{"formula": "orthorhombic PdVTe2", "sg": "Pmna, orthorhombic", "case": "scheme: MBD-FI, parts: layers", "xc": "HSE06+MBD-FI (on r2SCAN+rVV10's structures)", "interlayer binding energy (HSE06+MBD-FI) [meV/Å²]": 27.6}
{"formula": "monoclinic Si2O3S", "sg": "C2/m, monoclinic", "case": "scheme: MBD-FI, parts: layers", "xc": "HSE06+MBD-FI (on r2SCAN+rVV10's structures)", "interlayer binding energy (HSE06+MBD-FI) [meV/Å²]": 5.5}
{"formula": "GeSeS", "sg": "C2/c", "case": "scheme: MBD-FI, parts: layers", "xc": "HSE06+MBD-FI (on r2SCAN+D4's structures)", "interlayer binding energy (HSE06+MBD-FI) [meV/Å²]": 11.3}